{"formula": "Hf2GeSiO8", "sg": "Pm, #6", "case": "fixed Hf2SnSiO8 cell", "xc": "PW91", "calculated energy band gap [eV]": 1.92}
{"formula": "InAl3O6", "sg": "R32", "case": "+2% biaxial strain in the (0001) plane", "xc": "DFT (PBEsol)", "a-axis length [angstrom]": 5.059, "c lattice constant [angstrom]": 26.47, "ρ [g/cm^3]": 4.956, "average distance from each atom to its closest neighbor [angstrom]": 1.918, "shortest center-to-vertex distance in the In coordination polyhedron [angstrom]": 2.099, "maximum distance from In to its first-shell neighbors [angstrom]": 2.258}
{"formula": "LiFe6Ga4", "sg": "R-3m, #166", "case": "-4.5% (0001) biaxial strain", "xc": "DFT (PBEsol)", "lattice strain Δd/d0 of the (0001) planes [%]": 1.997}
{"formula": "Ta2TiMoS8", "sg": "Pmm2, #25", "xc": "DFT-LDA", "calculated energy band gap [eV]": 0.00}